First-principles data

r2SCAN meta-GGA predicts that V_O with added H near the a-Al₂O₃/a-In₃GaZn₂O₈ interface (a-Al₂O₃ side of interface 1, d = 5.2 Å) (remark: one site in one model; shallow levels aren't counted; the passivant doesn't stay bonded at the defect; includes a wider rearrangement of the stack) has a stable charge across the gap of amorphous In3GaZn2O8 of 3 e.